Simulation summary

Al8 Co1 Cu1 Pt1 Rh1 [Cmmm] | AM05 (remark: doubtful: it includes the strain energy of another functional's geometry) | alloy formation enthalpy from the Cmmm parent compounds CoRh2CuAl8 and CoPt2CuAl8 3.671 meV per atom